Computed values

| compound | symmetry | method | result |
|---|---|---|---|
| Ir2Ni2W3 | Cmmm | r²SCAN | calculated band gap 0.00 eV |
| TlLi3Na2I6 | C2/m | r2SCAN+rVV10 | distance to the convex hull 26 meV/atom; cohesive energy 2.78 eV per atom; calculated density 4.56 g/cc; DFT+SOC formation energy -1.242 eV per atom |
| C20H16MnN6O10 | P-1 | r2SCAN+rVV10 | Pugh's ductility index (B/G) 2.17; longitudinal speed of sound 4.14 km s⁻¹; shear sound velocity 2.22 km s⁻¹; mean acoustic wave velocity 2.47 km s⁻¹; ΘD 350 K; minimum lattice thermal conductivity κ_min 1.1 W/m-K |
| LaNi3Zn2 | P6/mmm | r²SCAN | ε2 at 3 eV excluding the intraband (Drude) term 14; ε2 at 5 eV excluding the intraband (Drude) term 6.6 |
| Sc2Cu2Ge4O13 | P2_1/m | r2SCAN+U | occupation n_3d per Cu atom 9.2; occupied Cu 3d band center relative to the valence band maximum -2.93 eV; occupation n_3d per Sc atom 1.1; occupied Sc 3d band center relative to the valence band maximum -3.01 eV; occupation n_4s per Ge atom 0.5; occupied Ge 4s band center relative to the valence band maximum -7.41 eV |
| Be5Rh6As | Cmmm | r²SCAN | EFG Vzz (As) 1.64 ×10²¹ V/m²; (Vxx − Vyy)/Vzz at the As site 0.16; magnitude of CQ(As) 12.3 MHz; max. NQR freq. (As) 6.20 MHz |
| C17H11N3 | P-1 | r2SCAN+rVV10 shifted to the HSE06 gap | n (λ = 589 nm, E at 25° to a) 1.68; n (λ = 589 nm, E at 8° to b) 2.05; principal refractive index at 589 nm (axis inclined 23° to c) 2.24 |
| W5Zn4CuBa10O30 | C2/m | r²SCAN | net magnetic moment μ 0.02 μB/atom |